Sc6O5N (C2/m, monoclinic) by r2SCAN → second-order elastic constant C11 355 GPa, second-order elastic constant C12 105 GPa, second-order elastic constant C13 118 GPa, second-order elastic constant C22 351 GPa, second-order elastic constant C23 118 GPa, second-order elastic constant C33 335 GPa
NbAlBa4O8 (Cmmm, orthorhombic) by r2SCAN → second-order elastic constant C44 43.2 GPa, second-order elastic constant C55 47.5 GPa, second-order elastic constant C66 42.1 GPa
InSrF5 (C2/c, monoclinic) by r2SCAN → second-order elastic constant C44 37.3 GPa, second-order elastic constant C55 64.1 GPa, second-order elastic constant C66 32.5 GPa, second-order elastic constant C15 5.5 GPa, second-order elastic constant C25 16.9 GPa, second-order elastic constant C35 3.1 GPa
IrSrP (P213, cubic) by r2SCAN → second-order elastic constant C11 140 GPa, second-order elastic constant C12 92.7 GPa, second-order elastic constant C44 46.7 GPa